Formula  Space group  System  Functional  Remark  Result
the reaction CH3NCH* → CH3NC* + H* on Al/Rh-terminated RhAl(110)  -  -  rev-vdW-DF2  this method missed its lab check; a much lower path may exist  reaction barrier measured from the adsorbed reactant 1.09 eV
wurtzite AlN with Zn on 16.7% of the cation sites and Ta on 8.33% of the cation sites  -  stress-free, one quasi-random Al36Zn8Ta4N48 cell, uniform polarization reversal through the layered hexagonal structure  r2SCAN+rVV10  -  mean anion displacement between the two polarization states, relative to the cations 1.194 Å; average effective charge carried by an anion during switching -2.99 e
zinc-blende InAs  F-43m  interstitial Pd, in the growth that favours it most, with chemical potentials relative to the elements of -0.66 eV for Pd  r2SCAN+rVV10 with HSE06 band edges  a lower state may be missing; the defect may not keep this charge in a larger cell; not checked against measurements  formation energy E_f of the defect with charge +3 for a Fermi level at the top of the valence band 2.12 eV; formation energy E_f of the defect with charge +2 for a Fermi level at the top of the valence band 1.62 eV
strained SiO2 etching by OH⁻(aq) (ring cluster Si(OH)2O(SiH2O)2, Si-O bond broken at Si(OH)2-O)  -  extra explicit waters: 3, etchant: 1 M, mechanism: associative  r2SCAN-D4/SMD//B3LYP-D4  this method missed its lab check  Δ‡G at 25 °C (greatest increase from the reactants or any preceding local minimum) 55.7 kJ/mol; log10 of the per-bond transition state theory rate in s⁻¹ at 25 °C in 1 M etchant 3.0
interstitial H in amorphous In-Ga-Zn-O with an In:Ga:Zn atomic ratio of 3:1:1  -  charge state -1, H forms a hydroxyl on an O with two In neighbours (2.16, 2.27 Å), nearest other O 1.94 Å from H  r2SCAN meta-GGA  a learned potential made the glass; this method's wavenumbers just missed their lab check  O-H stretching vibration wavenumber without anharmonic correction 3443 cm^-1; O-H bond length 0.980 Å; Bader atomic charge of H 0.59 e
OH/NH-covered β-Si3N4(0001), with 6.0 OH nm⁻² and 6.0 NH nm⁻²  -  reaction O-[C4H12NSi]* + MoO2Cl2 → O-MoOCl2(O[C4H12NSi])* at a full inhibitor layer of bis(dimethylamino)dimethylsilane (bound by SiMe2(NMe2)2 + H* → SiC4H12N* + C2H7N; 2.0 per nm²), less one molecule per cell,, 1.50 nm² supercell  r2SCAN+rVV10  the slab has a lower form  shorter reacting Si-O distance at the transition state 1.87 Å; longer active Si-O distance in the transition state 2.20 Å; reacting Mo–O bond distance at the saddle point 2.20 Å
amorphous In-Ga-Zn oxide (In:Ga:Zn = 1:2:1)  -  In atom (neighbours O at 2.19, 2.19, 2.22, 2.25 and 2.31 Å; H at 1.75 Å; nearest metal Zn at 2.94 Å; 1.75 Å from the defect) at interstitial H (charge -1; as H on metal; nearest metals In at 1.8 Å, Ga at 2.2 Å, Ga at 2.7 Å, Zn at 3.1 Å and In at 3.1 Å)  r2SCAN ΔSCF  not checked against measurements; a learned potential made the glass; usually not the lowest form at this charge; without the cell's charged background, about 0.2 eV higher per unit of positive charge  In 3d core-level shift (CLS) from the mean In binding energy in the pristine film -0.19 eV
zinc blende boron arsenide  -  vacancy–H defect pair (V(B)–H(i)), global-minimum configuration found for each charge state  DD-r2SCAN  not checked against measurements  lowest principal elastic dipole moment at charge 0 (positive sign: defect expands the lattice) 0.5 eV; second-largest principal component of the elastic dipole tensor for charge state 0 (positive if the defect expands the lattice) 0.5 eV; highest principal component of the elastic dipole tensor, P_max (charge state 0, positive for expansion of the host) 8.6 eV